r2SCAN+rVV10 run on AgMgBe2AlTe5 in C2 finished: modulus of rigidity (G) = 22 GPa, Young's modulus E = 59 GPa
DFT (r2SCAN) run on LiSi2C2 in R-3m finished: modulus of rigidity (G) = 118 GPa, Young's modulus E = 253 GPa
r2SCAN+rVV10 run on (OF2)(PF5) in C2/m finished: modulus of rigidity (G) = 4 GPa, Young's modulus E = 11 GPa
DFT (PBEsol) run on Li2HfPt2Ag in P4/mmm finished: modulus of rigidity (G) = 43 GPa, Young's modulus E = 114 GPa
r2SCAN+U run on Mn6Ti5Ge7O30 in P-1 finished: modulus of rigidity (G) = 61 GPa, Young's modulus E = 160 GPa
DFT (r2SCAN) run on LiGa2Al4SnAs7 in R3m finished: modulus of rigidity (G) = 32 GPa, Young's modulus E = 81 GPa
DFT (r2SCAN) run on VIrGe in F-43m finished: modulus of rigidity (G) = 74 GPa, Young's modulus E = 198 GPa
DFT (PBEsol) run on Li2PtIn in F-43m finished: modulus of rigidity (G) = 24 GPa, Young's modulus E = 65 GPa
DFT (r2SCAN) run on HgNbO3 in P41212 finished: modulus of rigidity (G) = 51.1 GPa, Young's modulus E = 131 GPa
r2SCAN+rVV10 run on SbTe2 in C2/m finished: modulus of rigidity (G) = 10 GPa, Young's modulus E = 27 GPa
r2SCAN+rVV10 run on As4S4 in I-42m finished: modulus of rigidity (G) = 6 GPa, Young's modulus E = 15 GPa
DFT (r2SCAN) run on Ti5ZnB4N in Pmmm finished: modulus of rigidity (G) = 164 GPa, Young's modulus E = 389 GPa
DFT (r2SCAN) run on CaCeN2 in I41/amd finished: modulus of rigidity (G) = 68 GPa, Young's modulus E = 173 GPa
DFT (r2SCAN) run on Cs2LiCu5Se6 in P42/nnm finished: modulus of rigidity (G) = 17 GPa, Young's modulus E = 45 GPa
r2SCAN+rVV10 run on In4Bi3Sb in P4mm finished: modulus of rigidity (G) = 17 GPa, Young's modulus E = 44 GPa
r2SCAN+rVV10 run on KCu3Se2 in P-3m1 finished: modulus of rigidity (G) = 14 GPa, Young's modulus E = 34 GPa